Calculated properties

Th3Cd2C (thorium cadmium carbide) (space group P4132, #213) / r²SCAN, from the Fermi surface / mean plasma frequency 1.36 eV
RbSrBiO3 (space group P63) / DD-r²SCANH with spin-orbit coupling / offset of the lowest direct gap above the band gap computed with DD-r²SCANH 0.00 eV
LaIO4 (space group C2221, #20) / r²SCAN+rVV10 / ρ_calc 5.77 g/cm3 / cohesive energy (E_coh) 4.74 eV per atom
SrCuPF (space group P4/nmm, #129) / r²SCAN / magnetic moment per atom 0.00 μB/atom
Mo2CCl2 (space group P-3m1, #164) / r²SCAN+D4 / magnetic moment per atom 0.00 μB/atom
ZnBe4S5 (zinc beryllium sulfide) (space group Imm2, #44) / HSE / V/N 15.3 A^3/atom
SnGeCl2F2 (space group P21, #4) / r²SCAN+rVV10 / highest zone-centre vibrational wavenumber excluding the longitudinal-optical (LO) shift 444 1/cm / frequency of the most intense Raman mode in the 120–400 cm⁻¹ range 239 1/cm / Raman scattering efficiency of the strongest peak in the 120–400 cm⁻¹ range 222.5 10⁻⁹ per cm and steradian / total Raman scattering efficiency in the 120–400 cm⁻¹ range (excluding LO modes) 951.2 10⁻⁹ per cm and steradian / contribution of the strongest Raman mode between 120 and 400 cm⁻¹ to the total peak area above 50 cm⁻¹ (without longitudinal optical modes) 16 %
LiYI4 (lithium yttrium iodide) (space group P2/m, #10) / DD-r²SCANH with spin-orbit coupling / calculated bandgap 3.63 eV
BaSeS (space group C2, #5) / r²SCAN+rVV10 / magnetic moment per atom 0.00 μB/atom
Na2CrAs (sodium chromium arsenide) (space group Cmcm, #63) / r²SCAN+rVV10 / DOS effective mass of electrons m_de 0.63 m₀ / minimum directional electron effective mass 0.21 m₀ / heaviest principal electron mass 2.36 m₀ / energy of the next band above the CBM at the same k-point, relative to the CBM 0.52 eV / m*_DOS,h 0.99 m₀ / smallest principal effective mass of holes 0.58 m₀
Tl2GeI4 (space group P-62m, #189) / HSE / calculated bandgap 2.33 eV
Na2Sb4O7 (space group C2/c) / r²SCAN / DOS effective mass of electrons m_de 1.76 m₀ / minimum directional electron effective mass 0.88 m₀ / heaviest principal electron mass 1.66 m₀ / energy of the next band above the CBM at the same k-point, relative to the CBM 0.23 eV / m*_DOS,h 2.73 m₀ / smallest principal effective mass of holes 1.68 m₀
Li4(O2)F3 (space group R-3m, #166) / r²SCAN (remark: the magnetic order is undecided) / maximum local magnetic moment 0.34 Bohr magnetons / spontaneous magnetization 0.16 T / abs((N_↑ − N_↓)/(N_↑ + N_↓)) at E_F 100 % / energy by which FM order is favored over the best competing order 0.0 meV per magnetic atom
KSbO3 (space group Pm-3m, #221) / r²SCAN+rVV10 / magnetic moment per atom 0.00 μB/atom
NOF3 (space group P-3m1, #164) / r²SCAN+D4 / V/N 14.3 A^3/atom
K2Pd(CN)4 (space group I41/amd, #141) / PBE0 / magnetic moment per atom 0.00 μB/atom
CaPdAs (calcium palladium arsenide) (space group P-6m2, #187) / r²SCAN / lowest principal plasma energy 3.47 eV / planar-surface α_s 48 % / plasmonic figure of merit −ε′/ε″ at 633 nm 0.00 / 633 nm reflectivity 32 % / daylight transmittance at a film thickness of 10 nm 53 %
LiGaGeSe4 (space group I-4, #82) / r²SCAN+rVV10 / E_form -0.69 eV per atom
Dy3CuGeSe7 (space group P63, #173) / HSE (remark: 4f levels left out) / calculated minimum direct band gap 2.04 eV
LiCdZn intermetallic (space group P3m1, #156) / r²SCAN / magnetic moment per atom 0.00 μB/atom
LuCuSe2 (lutetium copper selenide) (space group Pnma, #62) / HSE / calculated minimum direct band gap 2.27 eV
SmCrO3 (samarium chromium oxide) (space group Pnma, #62) / HSE (remark: 4f levels left out) / calculated bandgap 4.41 eV
CaZn3 intermetallic (space group P63/mmc, #194) / GGA-PBE / ρ_calc 4.83 g/cm3 / ΔE vs. competing phases 65 meV/atom / cohesive energy (E_coh) 1.51 eV per atom / D(E_F) 0.45 per eV per atom
PtScTe4 (platinum scandium telluride) (space group P-3m1, #164) / rev-vdW-DF2 / ρ_calc 7.64 g/cm3 / ΔE vs. competing phases 8 meV/atom / D(E_F) 0.34 per eV per atom